h-boron nitride (space group P6_3/mmc, hexagonal), (N_B–Be_B) defect complex, at the measured lattice, charge 0, spin 1/2, about Cs symmetry, nucleus: B with 3 N at 1.43 to 1.46 Å, 2.48 Å from the atom with the most spin by r2SCAN on HSE06 geometries → CQ(¹¹B) 3.38 MHz, Voronoi atomic spin population ρ 0.034 electrons